Computed values

crystal, space group, case, functional, remark, result
"otherwise clean Si(001)-2×1, strained by −1.5% in its plane", -, "reaction H* + H* → H2(g) (recombinative desorption) at neighbouring atoms of two dimers in one row (Si-H and Si-H), 2.29 nm² cell", transition-state theory on r²SCAN+rVV10, "this method missed its lab check on barriers; a state with two lone dangling bonds may have a lower, spin-polarized form", log10 of the rate constant of crossing the barrier in s⁻¹ (400 °C) -2.1; log10 of the rate constant of crossing the barrier in s⁻¹ (600 °C) 1.5; log10 of the rate constant of crossing the barrier in s⁻¹ (800 °C) 3.7; log10 of the rate constant of crossing the barrier in s⁻¹ (1000 °C) 5.3
amorphous InGaZnO_x (In/Ga/Zn molar ratio 4/2/3), -, "O atom (bonded to 2 In, 1 Ga and 1 Zn; 4.00 Å from the defect) at an O vacancy holding two H (charge +2; as one H on metal and a hydroxyl; the missing O was bonded to 3 In; nearest metals In at 2.1 Å, In at 2.5 Å, Zn at 2.8 Å, In at 2.9 Å and Zn at 3.4 Å)", LAK on r²SCAN geometries, such values missed their lab check; a learned potential made the glass, quadrupole coupling C_Q of ¹⁷O -2.61 MHz
zincblende GeSi, -, "vacancy–boron complex (VSi–BGe), chemically ordered alloy, total spin moment of 0 μ_B in the +1 charge state and 1 μ_B in the 0 charge state", HSE06 hybrid DFT, such energies were too low in their lab check, vertical emission energy if radiative (electron capture at charge +1) 0.83 eV; vertical photoionization energy (electron release from charge 0) 1.09 eV; vertical photoionization energy (hole release from charge +1) 0.26 eV
clean RuAl(110), -, "Mo atom (bonded to 5 Cl, and to Al of the surface) of intact adsorbed MoCl5, coverage = 1.00/nm2", RPBE ΔSCF on r²SCAN+rVV10 geometries, "not checked against measurements; at best metastable, as a reacted form is lower; about the mean of a spin-split line; less sure for a transition metal in a compound", "core-level Mo 3d5/2 binding-energy shift (relative to Mo bonded to 6 C in gaseous hexacarbonylmolybdenum, after adding the adsorbate-free surface's work function) -1.54 eV"
"(0001) surface of β-Si3N4 carrying 6.0 fluorine atoms and 6.0 NH groups per nm², following HF adsorption to a coverage of 5.3 nm⁻²", -, A = 1.50 nm² per surface cell, r²SCAN+rVV10, "a rebuilt layer, which a real surface needn't reach", shift of the vacuum level from the unmodified surface (against the potential deep in the slab) -0.22 eV
gas-phase dissociative ionization e⁻ + SiCl3(OPh) → SiCl3 + OPh⁺ + 2 e⁻, -, -, r²SCAN-D4//ωB97X-D3(BJ), not checked against measurements, thermochemical threshold energy at 0 K 12.63 eV
CH2CNH adsorbed on Ni-terminated δ-Ni2Si(100) (axes b < a < c), -, -, r²SCAN+rVV10//rev-vdW-DF2, the same calculation in rev-vdW-DF2 missed its lab check on binding energies, harmonic free energy of adsorption at 10 Pa (200 °C) -0.91 eV; harmonic free energy of adsorption at 10 Pa (300 °C) -0.64 eV; harmonic free energy of adsorption at 10 Pa (400 °C) -0.37 eV
GaAs (F-43m) with Ge on 1.56% of the As sites (3.4×10²⁰ cm⁻³), -, "periodic array of neutral dopants, at the undoped r2SCAN lattice, no spin-orbit coupling", r2SCAN meta-GGA, the same calculation in HSE06 missed its lab check, rise of the absorption edge (undoped host with as many holes in rigid bands) 0.284 eV; optical effective mass (undoped host with as many holes in rigid bands) 0.396 m_e; unscreened plasma energy (undoped host with as many holes in rigid bands) 1.09 eV
bilayer of H-MoSTe (Te-Mo-S from the bottom) on MoSe2 midway between AbA BaB and AbA CbC stacking, -, "bottom-up stacking notation, uppercase anions, strained into a commensurate 1×1 cell", optB86b-vdW, not checked against measurements, electrostatic potential step (vacuum above minus below) -1315.3 mV
perovskite BaTiO3 with 1 Ga_Ti and 1 Nb_Ti substitutions in 8 formula units, -, "most stable configuration found, fully relaxed, monoclinic Cm, pseudocubic a ≤ b ≤ c", DFT-LDA, not checked against measurements, lattice constant a 3.954 Å; lattice constant b 3.954 Å; lattice constant c 3.963 Å; volume per formula unit 61.97 Å³; mean bond angle at the anions that join octahedra 176.0 degrees
scission of surface-bound CH3C(N)NC into surface-bound CH3CN and CN on Ir(111), -, -, optB88-vdW//rev-vdW-DF2, not checked against measurements, reaction energy (each species adsorbed separately) 0.46 eV
gaseous MoCl3I, -, name: trichloroiodomolybdenum, PBE0-D3(BJ)//ωB97X-D3(BJ), not checked against measurements, vertical ionization energy 8.57 eV; adiabatic ionization energy 8.49 eV; adiabatic electron affinity 2.77 eV
Cu (copper), "Fm-3m, no. 225", "[1-12] step on the (110) surface, unreconstructed, monatomic step, from vicinal (13 11 -1), terrace width 12.4 Å", LDA on rescaled PBEsol geometries, "rough, as it depends on the slab's thickness; such dipoles came out smaller than the few measured ones", step dipole moment per period (positive if it lowers the work function) 0.029 D
amorphous AlF3, -, "reaction AlI2* + F* + HI(g) → AlI3* + HF(g) at a top Al atom (originally bonded to 5 F), 1.39 nm² cell", ωB97M-V//r²SCAN+rVV10, not checked against measurements; a state may be metastable; one site of one small amorphous model, reaction energy of the ligand's uptake 1.52 eV
α-cristobalite SiO2(101) with 4.9 single silanols per nm², -, "Si atom (in C3H9OSi; bonded to O and 2 C, and to O of the surface) of the adsorbed product of the step O-SiMe3* + H2O2 → O-SiMe2(OMe)* + H2O (earlier: SiMe3(NMe2) binds at O-H and loses NMe2 as HNMe2), coverage 0.61 per nm²", r²SCAN+rVV10, the product may have lower forms, bond length Si-O 1.66 Å; bond length Si-C 1.85 Å; bond length Si-O (to the surface) 1.63 Å; height above the adsorbate-free surface's top heavy atom 1.3 Å
SiF4 adsorbed on Si-terminated C54-TiSi2(111), -, -, r²SCAN+rVV10//rev-vdW-DF2, the same calculation in rev-vdW-DF2 missed its lab check on binding energies, harmonic free energy of adsorption at 10 Pa (200 °C) 0.84 eV; harmonic free energy of adsorption at 10 Pa (300 °C) 1.05 eV; harmonic free energy of adsorption at 10 Pa (400 °C) 1.26 eV
S at the (10-11)[1-210] symmetric tilt grain boundary in hcp Ru, -, "most stable site, one solute atom per 0.66 nm²", r2SCAN meta-GGA, -, shortest S-Ru distance from the solute 2.41 Å; Bader charge of the S solute -0.61 e; Voronoi volume of the S solute 12.9 Å³
monoclinic gallia, -, "manganese-for-gallium substitution (MnGa), 6-coordinate Ga site, mean Ga–O bond length 2.00 Å, spin-only moments 4 μB (charge 0) and 5 μB (charge -1)", HSE06 hybrid DFT, "the host also self-traps holes; from an extrapolated curve; such barriers missed their lab check, and real ones can be far lower", classical capture barrier from the configuration-coordinate curves (hole capture at charge -1) 0.76 eV
"C–W pair (neutral atoms, isolated)", -, for the lowest-energy unrestricted determinant found, scalar-relativistic r²SCAN, -, expectation value of S² (1.1 Å apart) 2.32; expectation value of S² (1.2 Å apart) 2.02; expectation value of S² (1.3 Å apart) 2.01; expectation value of S² (1.4 Å apart) 2.01; expectation value of S² (1.5 Å apart) 2.02
"Co (0001), bare", -, "MoO2Cl2 adsorbed on a full inhibitor layer of acetylacetone (enol) (bound by Hacac → C5H7O2* + ½ H2; 2.7 per nm²), slab cell with a surface area of 1.47 nm²", transition-state theory on r²SCAN+rVV10, "not checked against measurements; the adsorbed precursor is ionized, so this holds only at about one per cell; with estimated vibrations", Arrhenius activation energy of molecular desorption (400 °C) 0.59 eV; log10 of the prefactor of molecular desorption in s⁻¹ (400 °C) 16.4; log10 of the rate constant of molecular desorption in s⁻¹ (250 °C) 10.8; log10 of the rate constant of molecular desorption in s⁻¹ (400 °C) 12.1; log10 of the rate constant of molecular desorption in s⁻¹ (550 °C) 12.8
the Σ25 (710)[001] symmetric tilt grain boundary in bcc W, -, -, r2SCAN meta-GGA, this method missed its lab check, grain boundary energy 2.242 J/m²; excess volume per area 0.21 Å
SiBr4 adsorbed on Si-terminated TaSi2(10-12), -, -, r²SCAN+rVV10//rev-vdW-DF2, the same calculation in rev-vdW-DF2 missed its lab check, "adsorption energy (negative if bound) -0.53 eV; formation energy (against HBr(g), SiH4(g) and H2(g)) -3.66 eV"
amorphous InGaZnO_x (In/Ga/Zn molar ratio 3/1/2), -, "O atom (bonded to 3 In and 1 Zn; 3.29 Å from the defect) at interstitial H (charge +1; as a hydroxyl; nearest metals Zn at 2.5 Å, In at 2.5 Å, Zn at 2.7 Å, In at 2.8 Å and Ga at 3.5 Å)", HSE06 on r²SCAN geometries, such values missed their lab check; a learned potential made the glass; includes a lasting rearrangement of the glass, quadrupole coupling C_Q of ¹⁷O 2.98 MHz
Si in place of one Ti atom 3.8 Å below the Si/Ti-terminated Ti5Si3(0001) surface, -, -, BEEF-vdW on rescaled rev-vdW-DF2 geometries, the same calculation in rev-vdW-DF2 missed its lab check on pure metals, "substitution energy (Si taken from solid Si, Ti returned to solid Ti) 1.61 eV"
wurtzite aluminium nitride, "P63mc, no. 186", "interstitial carbon atom (C_i), charge +1, spin 1/2, about Cs symmetry, nucleus: Al with 4 N at 1.86 to 1.90 Å, 4.46 Å from the atom with the most spin, mean of 2 alike", DD-PBE0 on HSE06 geometries, "the sign means little, as η is near 1", quadrupole coupling eQVzz/h of ²⁷Al -2.53 MHz
Ta at the coincidence interface of Cu(111) with Ta-terminated WC-type TaN(0001), -, "substituting at the most open Cu lattice site, areal density one solute per 0.66 nm², 4:3 cell matching, rotation angle 30°, TaN in-plane strains of -0.6% and -0.6%", r2SCAN meta-GGA, "not checked against measurements; an idealized interface, with no sites tried inside the TaN", segregation energy from a substitutional site in bulk Cu (negative if bound) -0.66 eV
gaseous CrO2Cl2, -, name: dichlorodioxochromium, CCSD(T)//ωB97X-D3(BJ), not checked against measurements; a large triples correction; spin-contaminated, adiabatic ionization energy (the cation is rearranged) 11.96 eV
zinc-blende GaAs, F-43m, "Li on Ga's site, in its lowest form at each charge", HSE06 hybrid DFT, -, "relaxation volume (charge -2, Fermi level at the valence band top) -0.2 Å³; relaxation volume (charge -2, Fermi level at the conduction band bottom) -37.7 Å³; slope of the formation energy with tensile biaxial strain in the (001) plane (charge -2, Fermi level at the valence band top) 1 meV/%; slope of the formation energy with tensile strain under uniaxial stress along [110] (charge -2, Fermi level at the valence band top) 1 meV/%"
"bare tungsten(110) versus amorphous SiO2, OH coverage 4.1 nm⁻²", -, "initial uptake of bis(diethylamino)silane after the inhibitor aniline (100 Pa; a full layer wherever it stays), precursor supplied at 10 Pa", transition-state theory on r²SCAN+rVV10 (no better than guessing on published processes), "this method missed its lab check on sticking probabilities; first steps on ideal surfaces, not a film's selectivity; one patch of a glass that a learned potential made; the reference surface relaxed to a lower form; the slab has a lower form; this approach missed its lab check on selectivity; uptake on W(110) may be too high", log10 of the uptake rate on W(110) over that on SiO2 (150 °C) 0.3; log10 of the uptake rate on W(110) over that on SiO2 (250 °C) 1.5; log10 of the uptake rate on W(110) over that on SiO2 (350 °C) 2.6
gaseous MoO2I2, -, name: diiododioxomolybdenum, ωB97X-D3(BJ), -, zero-point energy 0.229 eV; lowest harmonic wavenumber 62 cm-1; highest harmonic wavenumber 1103 cm-1
amorphous InGaZnO_x (In/Ga/Zn molar ratio 2/1/2), -, "O atom (bonded to 2 In and 2 Zn; 3.27 Å from the defect) at interstitial H (charge -1; as H on metal; nearest metals Zn at 1.6 Å, Ga at 1.8 Å, In at 3.0 Å, Zn at 3.5 Å and In at 3.5 Å)", HSE06 on r²SCAN geometries, such values missed their lab check; a learned potential made the glass; usually not the lowest form at this charge; includes a lasting rearrangement of the glass, quadrupole coupling C_Q of ¹⁷O -1.23 MHz
clean monoclinic ZrO2(-111) slab, -, "F atom (in F3Si; bonded to Si, and to Zr of the surface) of reacted SiF4 (split into F3Si (on O and Zr) and F (on Zr)), coverage = 0.75/nm2", r²SCAN+rVV10, other products may be lower, bond length F-Si 1.61 Å; bond length F-Zr (to the surface) 2.46 Å; height above the adsorbate-free surface's top heavy atom 1.0 Å